Simulation summary

Cu₄Ge₂Sc₃Si₂ in Immm by DFT-r2SCAN => incompressibility 124 GPa